Computed values

Measurements on unstrained SiP2 (phase not stated) find a bulk modulus of 128.4 GPa (298 K). We ran SevenNet-0 (machine-learned potential) on SiP2 in Pa-3 (on the lattice of GeP2) and found that its bulk modulus is 54 GPa.
We ran DFT-r2SCAN on BaAu3Ni2 in P6/mmm, No. 191 and found that its bulk modulus is 108 GPa.
When Sr2Pd3ZnGe4 in P-4m2, No. 115 is calculated with SevenNet-l3i5 (machine-learned potential), the bulk modulus is 75 GPa.
We ran DFT-r2SCAN on Ru2Cu7 in Immm and found that its bulk modulus is 189 GPa.
When V2CrMo in P4/mmm is calculated with DFT-PBEsol, the bulk modulus is 238 GPa.
When MnAl2 in P4/mmm, No. 123 (at the lattice parameters of MnGa2) is calculated with PET-OMat-S (machine-learned potential), the bulk modulus is 96 GPa.
We ran PET-OMat-S (machine-learned potential) on RuSn8 in P-62m, No. 189 and found that its bulk modulus is 46 GPa.
We ran MACE-MPA-0 (machine-learned potential) on Cs2TiCl4IBr in I4mm, No. 107 and found that its bulk modulus is 6 GPa.
When ZrTiPt2Si2 in P-4m2, No. 115 is calculated with SevenNet-l3i5 (machine-learned potential), the bulk modulus is 150 GPa.
We ran DFT (LDA) on ZrZnInAl in Pmmm and found that its bulk modulus is 115 GPa.
We ran DFT-r2SCAN on YGaCl6 in R-3, No. 148 (at the lattice parameters of BiGaCl6) and found that its bulk modulus is 24 GPa.
We ran MACE-MPA-0 (machine-learned potential) on Ni7Hg in Fm-3m, No. 225 and found that its bulk modulus is 177 GPa.
We ran MACE-MPA-0 (machine-learned potential) on Mg2GeS4 in P-3m1 and found that its bulk modulus is 54 GPa.
When RbNiO6I in P312, No. 149 (at the lattice parameters of KNiO6I) is calculated with DFT-r2SCAN, the bulk modulus is 84 GPa.
When copper selenophosphate in Pmn2_1, No. 31 is calculated with DFT-r2SCAN, the bulk modulus is 72 GPa.
We ran PET-OMat-S (machine-learned potential) on CuGa4MnSe8 in R3m, No. 160 and found that its bulk modulus is 62 GPa.